| Compound | Case | Theory | Remark | Result |
|---|---|---|---|---|
| 4H-SiC | Fe_Si, 4H, Si(h) site, charge state +2, 2 unpaired electrons, free-carrier scattering neglected, defect concentration 1×10²⁰ cm⁻³ | r2SCAN + T-matrix and Boltzmann transport | this method missed its lab check on dopants that give free carriers; leaves out scattering by the defect's spin or reorientation | mean phonon-defect scattering rate τ⁻¹ at 2 THz from the mass perturbation VM alone 0.076 ns⁻¹; mean phonon-defect scattering rate τ⁻¹ at 3 THz from the mass perturbation VM alone 0.44 ns⁻¹; mean phonon-defect scattering rate τ⁻¹ at 4 THz from the mass perturbation VM alone 1.8 ns⁻¹; mean phonon-defect scattering rate τ⁻¹ at 6 THz from the mass perturbation VM alone 22 ns⁻¹; mean phonon-defect scattering rate τ⁻¹ at 8 THz from the mass perturbation VM alone 100 ns⁻¹; mean phonon-defect scattering rate τ⁻¹ at 12 THz from the mass perturbation VM alone 46 ns⁻¹ |
| InAs | Au_In, neutral charge state, spin moment 2 μB, defect density 1×10²⁰ cm⁻³ | HSE06 (partly with r2SCAN force constants) + T-matrix and Boltzmann transport | the same calculation in r2SCAN missed its lab check; leaves out scattering by the defect's spin or reorientation; from a small supercell, whose images affect the defect strongly | mean phonon-defect scattering rate τ⁻¹ at 0.5 THz from the mass perturbation VM alone 0.032 ns⁻¹; mean phonon-defect scattering rate τ⁻¹ at 1 THz from the mass perturbation VM alone 1.3 ns⁻¹; mean phonon-defect scattering rate τ⁻¹ at 1.5 THz from the mass perturbation VM alone 25 ns⁻¹; mean phonon-defect scattering rate τ⁻¹ at 2 THz from the mass perturbation VM alone 10 ns⁻¹ |
| monoclinic HfO2 | Co_Hf, q = -2, S = 3/2, without phonon–carrier scattering, n_def = 1×10²⁰ cm⁻³ | PBEsol (partly with r2SCAN force constants) + T-matrix and Boltzmann transport | the same calculation in r2SCAN missed its lab check on dopants that give free carriers; leaves out scattering by the defect's spin or reorientation; the host's anharmonic force constants fit less well than usual | mean phonon-defect scattering rate τ⁻¹ at 1.5 THz from the mass perturbation VM alone 0.50 ns⁻¹; mean phonon-defect scattering rate τ⁻¹ at 2 THz from the mass perturbation VM alone 1.6 ns⁻¹; mean phonon-defect scattering rate τ⁻¹ at 3 THz from the mass perturbation VM alone 9.4 ns⁻¹; mean phonon-defect scattering rate τ⁻¹ at 4 THz from the mass perturbation VM alone 34 ns⁻¹; mean phonon-defect scattering rate τ⁻¹ at 6 THz from the mass perturbation VM alone 48 ns⁻¹; mean phonon-defect scattering rate τ⁻¹ at 8 THz from the mass perturbation VM alone 39 ns⁻¹ |
| cubic BAs | S_As, uncharged, spin moment 1 μB per defect, 1e20 defects per cm³ | HSE06 (partly with r2SCAN force constants) + T-matrix and Boltzmann transport | the same calculation in r2SCAN missed its lab check; leaves out scattering by the defect's spin or reorientation; from a small supercell, whose images affect the defect strongly; the force constants are rough | mean phonon-defect scattering rate τ⁻¹ at 1.5 THz from the mass perturbation VM alone 0.067 ns⁻¹; mean phonon-defect scattering rate τ⁻¹ at 2 THz from the mass perturbation VM alone 0.21 ns⁻¹; mean phonon-defect scattering rate τ⁻¹ at 3 THz from the mass perturbation VM alone 1.1 ns⁻¹; mean phonon-defect scattering rate τ⁻¹ at 4 THz from the mass perturbation VM alone 4.1 ns⁻¹; mean phonon-defect scattering rate τ⁻¹ at 6 THz from the mass perturbation VM alone 29 ns⁻¹; mean phonon-defect scattering rate τ⁻¹ at 8 THz from the mass perturbation VM alone 51 ns⁻¹ |